First-principles data

formula & space group & system & theory & remark & result \\
\hline
alpha-quartz silica & - & Cu interstitial ($\mathrm{Cu_{i}}$), lowest-energy configuration for each charge state & hybrid DFT (HSE06) & the supercell may bias an open shell's anisotropy; not checked against measurements & rate of change of the formation energy with equibiaxial tensile strain in (001), charge +2, Fermi level at the top of the valence band -19 meV/%; strain derivative of the defect formation energy for uniaxial stress along [100] (tensile strain positive), charge state +2, E$_{F}$ at the VBM, minimum over defect orientations -27 meV/%; strain coefficient of the formation energy (tension positive) for uniaxial loading along [100] with free lateral relaxation, most positive over orientations, charge +2, Fermi level at E$_{V}$ 18 meV/% \\
gaseous GaH(OMe)⁺ & - & singlet, cation of: hydrido(methoxo)gallium & ωB97X-D3(BJ) & - & charge on the Ga atom from Hirshfeld population analysis (HPA) 0.98 e; Hirshfeld partial charge on the terminal hydrogen bound to the central gallium 0.04 e; Hirshfeld charge of the OMe group -0.02 e \\
amorphous SiO$_{2}$ with one OH group per six Si atoms (Si$_{36}$O$_{75}$H$_{6}$ model) & - & reaction Si-OH + H2O → Si-OH + H2O of one molecule with one Si-OH bond, at the bond with the most stable TS found & PBE0-D3(BJ) on r²SCAN+rVV10 geometries & barely checked against measurements; the glass is a bond-switching model; probably about 0.2 eV too low, to judge by coupled cluster on molecules & activation energy relative to the molecule's lowest-energy state next to the bond 1.51 eV \\
baddeleyite-type hafnia & - & complex of a N-on-O substitution and a F-on-O substitution (NO–FO), charge -1, spin 1/2, on the O site with 4 Hf at a mean 2.20 Å and the O site with 3 Hf at a mean 2.08 Å, about C1 symmetry, nucleus: Hf with 7 O at 2.05 to 2.23 Å, 3.38 Å from the atom with the most spin & PBEsol on HSE06 geometries & - & Voronoi spin population of the atom 0.037 electrons \\
the gas-phase ion-pair formation e⁻ + InMe(iPr) → In(iPr)⁺ + CH3⁻ + e⁻ & - & - & r²SCAN-D4//ωB97X-D3(BJ) & not checked against measurements & thermodynamic threshold energy at 0 K 7.73 eV \\
monoclinic (P21/c) HfO2 with La on 6.25% of the cation sites and Nb on 6.25% of the cation sites & - & clamped to the polar phase's (001) plane at -2% biaxial strain, in its own lowest orientation, one quasi-random Hf28La2Nb2O64 cell & r²SCAN+rVV10 & not checked against measurements & shortest pseudocubic lattice parameter 4.957 Å; b$_{pc}$ (a$_{pc}$ ≤ b$_{pc}$ ≤ c$_{pc}$) 5.152 Å; longest pseudocubic axis 5.363 Å \\
reaction Si(CH3)2(N(C(CH3)(NCH3))(CH3))* → Me-amd* + Si(CH3)2* on Ni(111) & - & Me-amd: N,N'-dimethylacetamidinate & harmonic transition-state theory on RPBE//rev-vdW-DF2 & - & log₁₀ of the forward rate constant k$_{f}$ (s⁻¹) at 200 °C 10.8; log₁₀ of the forward rate constant k$_{f}$ (s⁻¹) at 300 °C 11.2; log₁₀ of the forward rate constant k$_{f}$ (s⁻¹) at 400 °C 11.5; 300 °C reverse rate constant per site at unit coverages, log10(k/s⁻¹) 7.3 \\
ZrO$_{2}$ (polar orthorhombic, No. 29) doped with Ca and Mo on 3.12% and 3.12% of the cation sites respectively & - & zero pressure, single Zr$_{30}$CaMoO$_{64}$ SQS realization, uniform (no nucleation or domain walls) switching via Pbcm with through-plane O displacement past the cations & HSE06 on r²SCAN+rVV10 geometries & not checked against measurements & barrier height for polarization switching 158.6 meV per formula unit \\
monoclinic ZrO2 & P21/c & interstitial F next to interstitial H, charge -1, spin 1/2, about C1 symmetry, nucleus: F with 3 Zr at 2.11 to 2.48 Å and 2 O at 2.26 to 2.27 Å, part of the defect, 3.43 Å from the atom with the most spin & DD-PBE0 on HSE06 geometries & this charge is never the stable one & isotropic ¹⁹F hyperfine coupling constant 4.97 MHz; anisotropic ¹⁹F hyperfine constant b (A∥ = a + 2b) 3.04 MHz; Voronoi spin population of the atom 0.004 electrons \\
loss of one H atom from adsorbed CH$_{3}$CHCH to the surface, forming CH$_{3}$CCH* and H*, on Si-terminated MoSi$_{2}$(112) in the tetragonal phase & - & - & optB88-vdW//rev-vdW-DF2 & not checked against measurements & ΔE$_{r}$ (each adsorbed species calculated separately) 0.03 eV \\
4H-SiC & P63mc & Rh on Si's site, on the hexagonal site of Si, net spin 2 μB at charge -1 and 3 μB at charge -2 & DD-r²SCAN & such values missed their lab check & E(q = -1, R$_{eq}$ of q = -2) − E(q = -1, R$_{eq}$ of q = -1) 0.31 eV; HR factor, q = -1, starting at the q = -2 geometry 3.8; ħω_eff, charge state q = -1, along the -1/-2 configuration coordinate 72 meV; E(q = -2, R$_{eq}$ of q = -1) − E(q = -2, R$_{eq}$ of q = -2) 0.32 eV; HR factor, q = -2, starting at the q = -1 geometry 3.9; ħω_eff, charge state q = -2, along the -1/-2 configuration coordinate 73 meV \\
amorphous InGaZnO4 & - & O atom (neighbours Ga at 1.85 Å (which has 4 O), In at 2.12 Å (5 O), In at 2.15 Å (5 O); 3.6 Å from the defect) at an O vacancy (charge 0; the missing O was bonded to 3 In and 1 Ga; nearest metals Ga at 1.4 Å, In at 1.9 Å, In at 2.2 Å, In at 2.6 Å and Ga at 3.4 Å) & r²SCAN with a full core hole & such values missed their lab check; a learned potential made the glass & change in oxygen K-edge X-ray absorption onset energy from that of the same atom without the defect -0.11 eV; shift in the center of gravity of the O K-edge absorption relative to the same atom without the defect 0.33 eV \\
CH$_{2}$NCH on the Si-terminated IrSi(011) surface (axes b < a < c) & - & - & rev-vdW-DF2 & - & nearest surface Ir distance from adsorbate C 2.09 Å; nearest surface Si distance from adsorbate C 1.93 Å; length of the C–H bond in the adsorbed state 1.10 Å; d$_{max}$(C-N) within the adsorbate 1.44 Å \\
additional F atom in a-Ti$_{35}$Al$_{15}$N$_{50}$ & - & ensemble average over cells, strongest binding site half occupied when equilibrated with ideal F$_{2}$ gas & RPBE on rescaled r²SCAN geometries & not checked against measurements; a most stable site has a host atom moved to another place, and a lower one may have been missed; a learned potential made the glass & log₁₀(P$_{gas}$/1 bar) at T = 25 °C -135.5; log₁₀(P$_{gas}$/1 bar) at T = 100 °C -106.5; log₁₀(P$_{gas}$/1 bar) at T = 400 °C -55.2 \\
an isolated pair of neutral H atoms & - & lowest electronic state found, relative to the separate atoms & scalar-relativistic MP2 & not checked against measurements & interaction energy ΔE$_{int}$ at 0.05 Å 237.2 eV; interaction energy ΔE$_{int}$ at 0.07 Å 155.5 eV; interaction energy ΔE$_{int}$ at 0.1 Å 94.97 eV; interaction energy ΔE$_{int}$ at 0.125 Å 67.25 eV; interaction energy ΔE$_{int}$ at 0.15 Å 49.20 eV; interaction energy ΔE$_{int}$ at 0.2 Å 27.60 eV \\
W native oxide, modeled as a-WO$_{3}$ with 4.1 OH/nm² & - & tricarbonyl(trimethylenemethane)ruthenium adsorbed, 1.46 nm² periodic slab model & transition-state theory on ωB97M-V//r²SCAN+rVV10 & not checked against measurements; one patch of a glass that a learned potential made & Arrhenius activation energy E$_{a}$,des for desorption of the intact molecule, T = 250 °C 0.63 eV; log10(k$_{des}$/s⁻¹) for molecular desorption at 150 °C 9.7; log10(k$_{des}$/s⁻¹) for molecular desorption at 250 °C 11.1; log10(k$_{des}$/s⁻¹) for molecular desorption at 350 °C 12.1; log10(k$_{des}$/s⁻¹) for molecular desorption at 450 °C 12.7 \\